{"compound": "Zr3As2", "space_group": "Pnma", "method": "WC", "remark": "doubtful: it includes the strain energy of another functional's geometry", "formation energy from the elements [eV per atom]": -1.12}
{"compound": "MgIn2Y3Zn3", "space_group": "Amm2", "method": "OFR2", "remark": "doubtful: it includes the strain energy of another functional's geometry", "formation energy from the elements [eV per atom]": -0.47}
{"compound": "HfTaS2Se2", "space_group": "C2/m", "method": "r2SCAN+rVV10+SOC", "formation energy from the elements [eV per atom]": -1.35}
{"compound": "TaSn2S3Te2Se", "space_group": "Cm", "method": "r2SCAN+D3(BJ)", "formation energy from the elements [eV per atom]": -0.53}
{"compound": "Al5N3As2", "space_group": "C2", "method": "r²SCAN", "formation energy from the elements [eV per atom]": -0.98}
{"compound": "La4RhIn", "space_group": "C2/c", "method": "GGA-PBEsol", "formation energy from the elements [eV per atom]": -0.42}
{"compound": "BaMnP", "space_group": "P4/nmm", "method": "r²SCAN", "remark": "doubtful: it includes the strain energy of another functional's geometry", "formation energy from the elements [eV per atom]": -0.74}
{"compound": "Cd3Hg2S4Se", "space_group": "I-4m2", "method": "r2SCAN+D3(BJ)", "remark": "doubtful: it includes the strain energy of another functional's geometry", "formation energy from the elements [eV per atom]": -0.60}
{"compound": "ScCuSe2", "space_group": "C2/m", "method": "r²SCAN", "formation energy from the elements [eV per atom]": -1.30}
{"compound": "La3LuNi4Sn2", "space_group": "Amm2", "method": "GGA-PBEsol", "formation energy from the elements [eV per atom]": -0.55}
{"compound": "FeCo2Ni", "space_group": "P3m1", "method": "MACE-MPA-0 (machine-learned potential)", "formation energy from the elements [eV per atom]": 0.04}
{"compound": "Hf4ZrSc3Al12", "space_group": "P1", "method": "vdW-DF3-opt2", "remark": "doubtful: it includes the strain energy of another functional's geometry", "formation energy from the elements [eV per atom]": -0.41}
{"compound": "Ta2RuPdSn2", "space_group": "I-42d", "method": "r²SCAN", "formation energy from the elements [eV per atom]": -0.30}
{"compound": "BaSr2Zn4", "space_group": "Immm", "method": "HSE", "remark": "doubtful: it includes the strain energy of another functional's geometry", "formation energy from the elements [eV per atom]": -0.16}
{"compound": "Pd3Se4", "space_group": "C2/m", "method": "HSE", "formation energy from the elements [eV per atom]": -0.33}
{"compound": "GaSeF", "space_group": "Pnnm", "method": "r2SCAN+D3(BJ)", "formation energy from the elements [eV per atom]": -1.58}